Simulation summary

CePtIn2 (Cmcm)
functional: optPBE-vdW
near-E<sub>F</sub> spin polarization: 71.00 %
max. atomic spin moment m<sub>s</sub>: 0.644 μB